* Sc-V-Ru compound ScV<sub>4</sub>Ru<sub>5</sub> (P4/mmm), (110) face, t<sub>film</sub> = 8.5 Å: DFT (r2SCAN) theoretical E<sub>gap</sub> 0.00 eV
* Ag-Cu-In compound Ag<sub>2</sub>CuIn<sub>4</sub> (C2/m), (110) face, t<sub>film</sub> = 8.1 Å: DFT (r2SCAN) theoretical E<sub>gap</sub> 0.00 eV